r2SCAN predicts that HfS (I41md) has a hole mass (in the ab plane) of 0.10 m_e and a hole mass (along c) of 0.37 m_e. r2SCAN predicts that Ca2PaN3 (Immm) has a hole mass (along b) of 0.26 m_e and a hole mass (along a) of 12 m_e. r2SCAN+rVV10 predicts that C19H16O (Cc) has a hole mass (along c) of 9.2 m_e and a hole mass (along b) of 32 m_e. r2SCAN predicts that W₂MgLi₂O₈ (P1̄) has a hole mass (at 9° from [111]) of 1.5 m_e, a hole mass (at 17° from [11−1]) of 9.5 m_e and a hole mass (at 3° from [1−10]) of 12 m_e. r2SCAN gives calcium ferrite-type strontium indate a hole mass (along c) of 2.7 m_e, a hole mass (along b) of 4.5 m_e and a hole mass (along a) of 8.9 m_e. r2SCAN+rVV10 predicts that K3Bi (P63cm) has a hole mass (in the ab plane) of 9.9 m_e and a hole mass (along c) of 4.5 m_e. r2SCAN+rVV10 predicts that Au₃F₈ (P2₁/c) has a hole mass (at 11° from c) of 15 m_e, a hole mass (along b) of 18 m_e and a hole mass (at 11° from the normal to the bc plane) of 44 m_e. r2SCAN predicts that LiNaB₂N₂H₁₀ (P1̄) has a hole mass (at 10° from a) of 1.9 m_e, a hole mass (at 5° from [111]) of 5.5 m_e and a hole mass (at 19° from [01−1]) of 17 m_e. r2SCAN predicts that NbBa₂O₃N (Immm) has a hole mass (along b) of 0.15 m_e and a hole mass (along a) of 0.98 m_e. r2SCAN gives Sb₅O₁₀P (P2₁2₁2₁) a hole mass (along a) of 9.1 m_e, a hole mass (along b) of 12 m_e and a hole mass (along c) of 17 m_e. r2SCAN predicts that PtNaAtO₆ (P312) has a hole mass (in the ab plane) of 2.8 m_e and a hole mass (along c) of 3.8 m_e. r2SCAN+rVV10 gives V₂Ba₃Se₃S₄ (P6₃) a hole mass (in the ab plane) of 21 m_e and a hole mass (along c) of 0.62 m_e. r2SCAN predicts that LaBS₃ (Pna2₁) has a hole mass (along c) of 2.0 m_e, a hole mass (along b) of 5.0 m_e and a hole mass (along a) of 5.2 m_e. r2SCAN predicts that La₂Li₂O₂TeSe (P4mm) has a hole mass (in the ab plane) of 0.50 m_e and a hole mass (along c) of 4.2 m_e. r2SCAN gives FrAlH4 (I41/amd) a hole mass (in the ab plane) of 2.5 m_e and a hole mass (along c) of 2.6 m_e. r2SCAN+rVV10 predicts that C₁₂H₁₂BIN₂O₃ (P1̄) has a hole mass (at 3° from c) of 5.7 m_e and a hole mass (at 9° from the normal to the bc plane) of 17 m_e. r2SCAN+U+rVV10 gives TiPuBr₆ (C2/m) a hole mass (at 6° from [10−1]) of 43 m_e. r2SCAN predicts that GdTl₂NaF₆ (I4/m) has a hole mass (in the ab plane) of 4.0 m_e and a hole mass (along c) of 1.6 m_e. r2SCAN+rVV10 predicts that C₁₃H₉N₃O₅ (P2₁) has a hole mass (at 2° from the normal to the bc plane) of 8.9 m_e and a hole mass (at 2° from c) of 32 m_e. r2SCAN gives BaAlSiH (P3m1) a hole mass (in the ab plane) of 0.67 m_e and a hole mass (along c) of 1.4 m_e. r2SCAN gives WTaTlO₆ (Ima2) a hole mass (along a) of 4.1 m_e, a hole mass (along b) of 5.3 m_e and a hole mass (along c) of 13 m_e. r2SCAN predicts that Pu₂PoO₆ (P3̄m1) has a hole mass (in the ab plane) of 5.5 m_e and a hole mass (along c) of 47 m_e. r2SCAN+rVV10 predicts that RbK3Na2Bi2 (P3m1) has a hole mass (in the ab plane) of 1.4 m_e and a hole mass (along c) of 5.8 m_e. r2SCAN predicts that TaKS₅ (P2₁/c) has a hole mass (along b) of 1.0 m_e, a hole mass (at 3° from c) of 5.3 m_e and a hole mass (at 3° from the normal to the bc plane) of 44 m_e. r2SCAN gives K3Na(SeO3)2 (P-3m1) a hole mass (in the ab plane) of 14 m_e and a hole mass (along c) of 7.8 m_e. r2SCAN predicts that 2H-copper indium oxide has a hole mass (in the ab plane) of 2.3 m_e and a hole mass (along c) of 8.0 m_e. r2SCAN predicts that SrAs₂O₆ (C2/c) has a hole mass (at 9° from the normal to the ab plane) of 0.88 m_e and a hole mass (at 9° from a) of 4.1 m_e. r2SCAN+rVV10 predicts that Hf₂TeS₆ (C2/m) has a hole mass (at 13° from the normal to the ab plane) of 0.74 m_e, a hole mass (along b) of 1.2 m_e and a hole mass (at 13° from a) of 3.7 m_e. r2SCAN+rVV10 gives Cd₃Ba₄Li₂As₆ (Cmcm) a hole mass (along a) of 0.23 m_e, a hole mass (along b) of 0.78 m_e and a hole mass (along c) of 8.4 m_e. r2SCAN predicts that ZnKP₃O₉ (R3) has a hole mass (in the ab plane) of 18 m_e and a hole mass (along c) of 18 m_e. r2SCAN+rVV10 predicts that Cs2Ag2CdCl6 (R-3m) has a hole mass (in the ab plane) of 1.5 m_e and a hole mass (along c) of 22 m_e. r2SCAN+U gives VScMgO₄ (C2/m) a hole mass (along b) of 7.8 m_e and a hole mass (at 5° from c) of 19 m_e.